Simulation summary

Task: estimate the MPB, on r2SCAN with the gap of HSE06 result for BeCd4Te5 (#82).
Answer: minimum center-to-center spacing of two waveguides at a wavelength of 1550 nm 1419 nm

Q: What does MPB, on r2SCAN+rVV10 with the gap of HSE06 give for In4Se3S (P63mc)?
A: The minimum center-to-center spacing of two waveguides at a wavelength of 1550 nm is 1354 nm.

Q: What does an index that was given by hand give for CuGaSiSe4 (I-4) (gap: HSE06, wavelength: 1550, height: 310) (remark: with an index that was given by hand)?
A: The minimum center-to-center spacing of two waveguides at a wavelength of 1550 nm is 1529 nm and the n_max at 1550 nm is 2.60.

Q: What does an index that was given by hand give for hexagonal GaInO3 (gap: HSE06, wavelength: 1550, height: 310) (remark: with an index that was given by hand)?
A: The minimum center-to-center spacing of two waveguides at a wavelength of 1550 nm is 2864 nm and the n_max at 1550 nm is 1.90.

Task: estimate the MPB, on r2SCAN with the gap of HSE06 result for MgCu2GeSe4 (#121).
Answer: minimum center-to-center spacing of two waveguides at a wavelength of 1550 nm 1241 nm

Task: estimate the MPB, on r2SCAN with the gap of HSE06 result for Ga2InN3 (#36).
Answer: minimum center-to-center spacing of two waveguides at a wavelength of 1550 nm 1786 nm

Task: estimate the MPB, on r2SCAN with the gap of HSE06 result for SnAlCuS4 (#74).
Answer: minimum center-to-center spacing of two waveguides at a wavelength of 1550 nm 1350 nm

Task: estimate the MPB, on r2SCAN with the gap of HSE06 result for InLa3Te6 (#58) (gap: HSE06, wavelength: 1550, height: 310).
Answer: minimum center-to-center spacing of two waveguides at a wavelength of 1550 nm 990 nm

Task: estimate the MPB, on r2SCAN with the gap of HSE06 result for indium monotelluride (InTe) (#160).
Answer: minimum center-to-center spacing of two waveguides at a wavelength of 1550 nm 1125 nm

Task: estimate the MPB, on r2SCAN with the gap of HSE06 result for GaInAsP (#160).
Answer: minimum center-to-center spacing of two waveguides at a wavelength of 1550 nm 1080 nm

Task: estimate the MPB, on r2SCAN with the gap of HSE06 result for 3C-silicon carbide (#216).
Answer: minimum center-to-center spacing of two waveguides at a wavelength of 1550 nm 1651 nm

Task: estimate the MPB, on r2SCAN with the gap of HSE06 result for chalcopyrite BeSiAs2.
Answer: minimum center-to-center spacing of two waveguides at a wavelength of 1550 nm 1173 nm